We ran rev-vdW-DF2//r²SCAN+rVV10 on the reaction butanal → C4H8O* (in which the surface's O-Si bond parts) on amorphous SiO2 with 4.1 OH per nm² (1.45 nm² cell) (remark: not checked against measurements; one patch of a glass that a learned potential made; the slab has a lower form) and found that its energy of the adsorbed products relative to the separated reactants is -1.38 eV. When the reaction SiHCl2* → SiCl2* + H* (decomposition of an adsorbed fragment; the group's H moves to a surface Ge atom that is two bonds from its site, and its Si atom bonds to a surface Ge atom that is three or more bonds from its site) at the two atoms of one dimer (Ge-SiHCl2 and Ge-H) on otherwise clean Si(001)-2×1, with its top layer of Ge (2.36 nm² cell) is calculated with rev-vdW-DF2//r²SCAN+rVV10 (remark: not checked against measurements; a bare dimer is flat rather than buckled in some state), the ΔE_rxn is 1.48 eV and the reaction energy into the product at the optimal site identified is -0.23 eV. We ran RPBE//rev-vdW-DF2 on the surface reaction CF2CO_ads → CFCO_ads + F_ads on single-crystal Ru(0001) (remark: not checked against measurements) and found that its energy of reaction with all species adsorbed separately is -0.68 eV. We ran RPBE//rev-vdW-DF2 on the surface reaction SiF3_ads → SiF2_ads + F_ads on single-crystal W(110) (remark: not checked against measurements) and found that its energy of reaction with all species adsorbed separately is 0.30 eV. We ran RPBE//rev-vdW-DF2 on the reaction PtCl2(CO)2* + H* → PtCl(CO)2* + HCl* on Si-terminated PtSi(011) (axes b < a < c) (remark: this method puts whole depositions too far uphill; a pose with a barely broken bond is lower; a bond is so stretched that an adsorbate may be little more than its pieces) and found that its energy of reaction with all species adsorbed separately is 0.24 eV. We ran RPBE//rev-vdW-DF2 on the reaction CHNC* → CH* + CN* on Mo(111) (remark: not checked against measurements) and found that its energy of reaction with all species adsorbed separately is -0.73 eV. We ran rev-vdW-DF2 on the reaction between surface-bound TaBr2 and one hydrogen adatom to give TaBr and HBr, both adsorbed, on the N-terminated (10-11) face of epsilon-phase TaN (remark: this method puts whole depositions too far uphill) and found that its energy of reaction with all species adsorbed separately is 2.35 eV. We ran r²SCAN+rVV10 on the reaction GeCl4 → GeCl3* + Cl* on Ge(100)-p(2×2) (bare surface, buckled dimers) (supercell area of 1.28 nm²) (remark: not checked against measurements) and found that its energy of the adsorbed products relative to the separated reactants is -2.48 eV. We ran r²SCAN+rVV10//rev-vdW-DF2 on the surface reaction SiClI2* → SiClI* + I* on the Ni-terminated δ-Ni2Si(100) surface (axes b < a < c) (remark: not checked against measurements; a bond is so stretched that an adsorbate may be little more than its pieces; an adsorbate has partly split) and found that its energy of reaction with all species adsorbed separately is -0.77 eV. We ran RPBE//rev-vdW-DF2 on the surface step CHCHCHCCCHO* + O* → CCHCHCCCHO* + OH* on the (211) face of iridium (remark: not checked against measurements) and found that its energy of reaction with all species adsorbed separately is 0.35 eV. We ran rev-vdW-DF2 on the reaction AlH(CH3)2F* + TiF3* → Al(CH3)2F* + TiHF3* on the Al-terminated Al3Ti(110) surface (remark: this method puts whole depositions too far uphill) and found that its energy of reaction with all species adsorbed separately is -0.57 eV. When the reaction Al(CH3CH(CH2)CH3)(Me-amd)* → Al(Me-amd)* + CH3CH(CH2)CH3* on Al-terminated θ-CuAl2(001) (Me-amd: N,N'-dimethylacetamidinate) is calculated with optB88-vdW//rev-vdW-DF2 (remark: this method puts whole depositions too far uphill), the energy of reaction with all species adsorbed separately is 0.27 eV. When the surface reaction CH3C(CH)O_ads → CH3C(C)O_ads + H_ads on single-crystal Cu(111) is calculated with r²SCAN+rVV10//rev-vdW-DF2 (remark: not checked against measurements), the energy of reaction with all species adsorbed separately is 0.80 eV. When the reaction Rh(cyclo[CH2CHCHCHCHCH])(EtCp)* → Rh(EtCp)* + cyclo[CH2CHCHCHCHCH]* on Rh(111) is calculated with optB88-vdW//rev-vdW-DF2 (remark: this method puts whole depositions too far uphill), the energy of reaction with all species adsorbed separately is -0.54 eV. When the reaction Ru(chd)(CO)3 → Ru(CO)3* + chd* (with further changes of bonds; Ru(chd)(CO)3 = tricarbonyl(1,3-cyclohexadiene)ruthenium) on bare TiSi2 (C54) (001) (supercell area of 1.57 nm²) is calculated with optB88-vdW//r²SCAN+rVV10 (remark: not checked against measurements; other bonds change too; the slab has a lower form), the energy of the adsorbed products relative to the separated reactants is -2.63 eV. When the reaction Mo(CO)6 → Mo(CO)5* + CO at a full inhibitor layer of trichloro(propyl)silane (bound by Si(nPr)Cl3 + H* → SiC3H7Cl2* + HCl; 2.7 per nm²), less one molecule per cell, on amorphous Al2O3 with 7.2 OH/nm² (supercell area of 1.11 nm²) is calculated with r²SCAN+rVV10 (remark: not checked against measurements; one patch of a glass that a learned potential made; the separated products may be too high; the slab has a lower form), the ΔE, separated reactants → separated products is 0.39 eV. When cleavage of chlorine from surface-bound SiCl3, with SiCl2 and Cl both staying adsorbed, on NiSi2(111) terminated by silicon is calculated with r²SCAN+rVV10//rev-vdW-DF2 (remark: not checked against measurements), the energy of reaction with all species adsorbed separately is 0.15 eV. When the reaction Si-H* + Ge2H6 → Si-GeH2(GeH3)* + H2 on H-passivated Si(100)-2×1 with each dimer atom bonded to one H (supercell area of 1.18 nm²) is calculated with optB88-vdW//r²SCAN+rVV10 (remark: not checked against measurements), the reaction energy (from the separated reactants to the separated products, with the product in its lowest form found) is -0.57 eV. When the reaction O-H* + Hf(MeCp)2Me(OMe) → O-Hf(MeCp)2Me* + MeOH (Hf(MeCp)2Me(OMe) = methoxo(methyl)bis(methylcyclopentadienyl)hafnium) at a full inhibitor layer of butylphosphonic acid (bound by BuPO3H2 + OH* → PC4H10O3* + H2O; 3.3 per nm²), less one molecule per cell, on amorphous HfO2 with 6.7 OH per nm² (1.19 nm² cell) is calculated with optB88-vdW//r²SCAN+rVV10 (remark: not checked against measurements; a product has no bond to the surface, and might desorb; one patch of a glass that a learned potential made), the energy of the adsorbed products relative to the separated reactants is -0.73 eV and the ΔE, separated reactants → separated products is -0.10 eV. When the reaction O-H* + Ru(EtCp)2 → O-Ru(EtCp)* + EtCpH (Ru(EtCp)2 = bis(ethylcyclopentadienyl)ruthenium) at a full inhibitor layer of (dimethylamino)trimethylsilane (bound by SiMe3(NMe2) + H* → SiC3H9* + C2H7N; 2.0 per nm²), less one molecule per cell, on β-Si3N4(0001) surface with OH and NH densities of 6.0 and 6.0 nm⁻², respectively (supercell area of 1.50 nm²) is calculated with ωB97M-V//r²SCAN+rVV10 (remark: not checked against measurements; the slab has a lower form), the energy of the adsorbed products relative to the separated reactants is 0.25 eV and the ΔE, separated reactants → separated products is 1.87 eV. We ran rev-vdW-DF2 on the reaction Al(dmap)(CH3)2* → Al(CH3)2* + dmap* on Al/Ni-terminated NiAl(110) (dmap: 1-dimethylamino-2-propoxide) (remark: this method puts whole depositions too far uphill) and found that its energy of reaction with all species adsorbed separately is 0.39 eV. We ran HSE06-D3(BJ)//r²SCAN+rVV10 on the reaction [C5H13O2Si]* + Ru(tmm)(CO)3 → [C5H13O2Si]Ru(tmm)(CO)2* + CO (Ru(tmm)(CO)3 = tricarbonyl(trimethylenemethane)ruthenium) at a full inhibitor layer of trimethoxy(propyl)silane (bound by Si(nPr)(OMe)3 + H* → SiC5H13O2* + CH4O; 2.0 per nm²) on amorphous WO3 surface bearing 4.1 OH groups per square nanometer, a model of the native oxide on W metal (supercell area of 1.46 nm²) (remark: not checked against measurements; one patch of a glass that a learned potential made) and found that its energy of the adsorbed products relative to the separated reactants is 0.87 eV and its ΔE, separated reactants → separated products is 1.10 eV. We ran rev-vdW-DF2 on the dissociation of adsorbed MoO(NH) into adsorbed MoON and H on Mo/N-terminated β-Mo2N(001) (remark: this method puts whole depositions too far uphill) and found that its energy of reaction with all species adsorbed separately is 0.56 eV. We ran r²SCAN+rVV10//rev-vdW-DF2 on the surface reaction CH2C(O)O_ads → CH2CO_ads + O_ads on single-crystal Pt(111) (remark: not checked against measurements) and found that its energy of reaction with all species adsorbed separately is 0.09 eV. When the elementary step RhHF5* + H* → RhF5* + H2* on Al/Rh-terminated RhAl(110) is calculated with r²SCAN+rVV10//rev-vdW-DF2 (remark: this method puts whole depositions too far uphill; the surface itself rearranges), the energy of reaction with all species adsorbed separately is -1.55 eV. We ran optB88-vdW//r²SCAN+rVV10 on the reaction [C5H7O2]* + Ru(PhEt)(Et-chd) → [C5H7O2]Ru(PhEt)* + Et-chd (Ru(PhEt)(Et-chd) = (1-ethyl-1,4-cyclohexadiene)(ethylbenzene)ruthenium) at a full inhibitor layer of acetylacetone (enol) (bound by Hacac → C5H7O2* + ½ H2; 3.4 per nm²), less one molecule per cell, on bare TiN(100) (1.78 nm² cell) (remark: not checked against measurements; a spectator ligand has slipped on or left its metal) and found that its ΔE, separated reactants → separated products is 1.53 eV. When N-N bond scission in adsorbed N2 to give 2 N* on Ni(111) is calculated with rev-vdW-DF2 (remark: not checked against measurements), the energy of reaction with all species adsorbed separately is 0.00 eV. When the ligand transfer F* + Hhfac → hfac* + HF, which hands hfac to a top Y atom (originally bonded to 8 F) on (010) YF3 surface (cell area 1.66 nm²) is calculated with HSE06-D3(BJ)//r²SCAN+rVV10 (remark: not checked against measurements; the product has a lower form), the E_rxn, isolated reactants to isolated products is 0.16 eV and the energy to desorb the gaseous product is 0.70 eV.